Simulation summary

Within r²SCAN+rVV10, RbAgAl2Br8 (No. 147) is found to have a band centre from the valence band top (filled shells, Br 4p) of -2.04 eV. Zr6IrCu5 (No. 65) was studied in r2SCAN, where its resistivity times mean free path along worst axis equals 14.3 ×10⁻¹⁶ Ω m² and its spin polarisation of current equals -23 %. Within r²SCAN+rVV10 shifted to the HSE06 gap, Cs2AsBr5 (No. 107) is found to have a refractive index at long wavelengths of 1.96, an electronic permittivity of 3.83, a refractive index at 589 nm of 2.05, a birefringence at long wavelengths of 0.207, a birefringence at 589 nm of 0.271 and a Abbe number of 13. Within r²SCAN+rVV10, Cs2CrPu2Se6 (No. 12) is found to have a states at Fermi level with spin-orbit coupling of 0.72 per eV per atom. Within r²SCAN+rVV10, Cs5AuBi2 (No. 166) is found to have an energy of formation of -0.56 eV per atom. Within r²SCAN+rVV10, La4Bi2AsSe (P2/m) is found to have a band centre from the Fermi level (filled shells, Bi 6p) of -2.09 eV, an electrons per atom (filled shells, As 4s) of 1.5, a band centre from the Fermi level (filled shells, As 4s) of -10.47 eV, an electrons per atom (filled shells, As 4p) of 3.8, a band centre from the Fermi level (filled shells, As 4p) of -2.58 eV and an electrons per atom (filled shells, Se 4p) of 4.6. Within r²SCAN+rVV10, K2TcBr2Cl4 (No. 12) is found to have a distance to the next valence band of its spin of 0.03 eV. YbBi2O4I (No. 123) was studied in r2SCAN, where its mean electron mass equals 28.00 electron masses.